CuMnO2 in C2/m, monoclinic | Slack's formula on r2SCAN+U's elastic constants | lattice thermal conductivity at room temperature from the Slack model: 4.9 W/mK
Cu3AsS4 in Pmn21 | DD-RSH-CAM with spin-orbit coupling | calculated smallest vertical gap relative to the band gap Eg, both from DD-RSH-CAM: 0.00 eV